compound; symmetry; method; formation energy per atom [eV atom⁻¹]
MgPd2Zn; Pm-3m; PBEsol; -0.64
PtAl₂SnO₆; No. 146; MACE-MPA-0 (machine-learned potential); -1.89